First-principles data

[rev-vdW-DF2//r2SCAN+rVV10] (111) surface of β-PbF2, reaction Pb(CO)* + 2 F* → Pb vacancy + PbF2(CO)(g) at a top Pb atom (originally bonded to 7 F), 1.35 nm² slab cell (remark: not checked against measurements; a state may be metastable; the vacancy's form may be peculiar to r2SCAN+rVV10): desorption energy of the etching product = 1.54 eV
[PBEsol ΔSCF on r2SCAN geometries] cubic yttrium oxide [Ia-3, #206], pair made of a Si-on-Y substitution and a N-on-O substitution (Si_Y–N_O), charge 0, on the Y site with 6 O at 2.25 to 2.33 Å, atom: O with 1 Si at 1.73 Å and 3 Y at 2.43 to 2.47 Å, 1.7 Å from the defect (remark: such values missed their lab check): ΔEB(O 1s) relative to the perfect crystal = 0.80 eV
[r2SCAN+rVV10] a shorted capacitor of wurtzite ZnO (0001) between Ag(111) electrodes, 8 cation planes thick, fcc Ag strained to fit the film, abrupt single-domain model, planes counted from the interface that the polarization points away from (remark: not checked against measurements): out-of-plane polar cation–anion displacement δz in cation plane 1 = 0.63 Å, out-of-plane polar cation–anion displacement δz in cation plane 2 = 0.62 Å, out-of-plane polar cation–anion displacement δz in cation plane 3 = 0.62 Å, out-of-plane polar cation–anion displacement δz in cation plane 4 = 0.62 Å, out-of-plane polar cation–anion displacement δz in cation plane 5 = 0.62 Å, out-of-plane polar cation–anion displacement δz in cation plane 6 = 0.62 Å
[rev-vdW-DF2 on r2SCAN+rVV10 geometries] Zn/1T-PtS2 monolayer with one upper-face S monovacancy (one Zn atom, no substrate) (remark: the same calculation in r2SCAN+rVV10 missed its lab check): adsorption energy at the most stable site, relative to the isolated atom (positive = bound) = 0.89 eV, ETS (through-sheet penetration, free atom = 0) = 0.87 eV
[RPBE + harmonic transition-state theory on rescaled rev-vdW-DF2 geometries and vibrations] outward migration of fluorine at Rh(110), F areal density 1.6 nm⁻², from the energetically preferred site 2.15–4.3 Å below the surface to that in the top 2.15 Å (remark: not checked against measurements): log₁₀ k (T = 200 °C, k in s⁻¹) = 13.0, log₁₀ k (T = 300 °C, k in s⁻¹) = 13.0, log₁₀ k (T = 400 °C, k in s⁻¹) = 13.1
[RPBE//rev-vdW-DF2] reaction AlH(CH3O)* → AlH* + CH3O* on Al-terminated D0₂₃-ZrAl3(110): forward activation barrier from the adsorbed reactant = 0.66 eV
[harmonic transition-state theory on rev-vdW-DF2] reaction SiH3N(CH3)2* → N(CH3)2* + SiH3* on Ni/Si-terminated NiSi(111) precovered with 1.9 (EtCp) per nm², slab cell with a surface area of 1.54 nm² (remark: this method missed its lab check on clean surfaces' barriers; any barrier to entering the layer is left out; may be too fast, as any rise to the separated fragments isn't counted): log10 of the reactive sticking probability at 300 °C, assuming no blocking by the layer = -2.3
[r2SCAN] a-In-Ga-O (cation ratio In:Ga = 1:5), O atom (bonded to 3 Ga; to 1 In and 2 Ga without the defect; 3.83 Å from the defect) at an O vacancy holding one H (charge -1; as H on metal; the missing O was bonded to 1 In and 2 Ga; nearest metals In at 1.8 Å, Ga at 2.0 Å, Ga at 2.2 Å, Ga at 3.3 Å and Ga at 3.5 Å) (remark: not checked against measurements; a learned potential made the glass; metals trap two of the electrons, and in HSE06 such forms are almost never as stable as charge +1; without the cell's charged background, about 0.2 eV higher per unit of positive charge; with the core hole its sign may differ): initial-state O 1s core-level shift (CLS) from the mean O binding energy in the defect-free film = -0.13 eV, initial-state ΔBE(O 1s) vs. the same atom without the defect = -0.01 eV